r2SCAN+rVV10 run on free-standing (011) slab of polar orthorhombic (Pca21) Hf0.5Zr0.5O2 with 8 cation layers, spontaneous polarization along c, Hf/Zr/Hf/Zr plane sequence, 1 H2O/37 Å² adsorbed on each face, 1 H⁺/37 Å² shifted from the + face to the − face (remark: not checked against measurements) finished: interlayer spacing between cation layers 7 and 8 (numbered from the positively polarized surface) = 1.645 Å